Calculated properties

Crystal  Symmetry  Theory  Result
ZrTiO4  Cmmm  r2SCAN meta-GGA  field gradient Vzz (Zr) -4.81 ×10²¹ V/m²; field gradient's asymmetry (Zr) 0.18; quadrupole coupling size (Zr) 20.5 MHz; highest NQR line (Zr) 6.10 MHz; field gradient Vzz (Ti) 4.00 ×10²¹ V/m²; field gradient's asymmetry (Ti) 0.11
Sr2CuAgP2 (strontium copper silver phosphide)  P-6m2, No. 187  r2SCAN meta-GGA  field gradient Vzz (Sr) -1.51 ×10²¹ V/m²; field gradient's asymmetry (Sr) 0.00; quadrupole coupling size (Sr) 11.1 MHz; highest NQR line (Sr) 1.85 MHz; field gradient Vzz (Cu) 9.95 ×10²¹ V/m²; field gradient's asymmetry (Cu) 0.00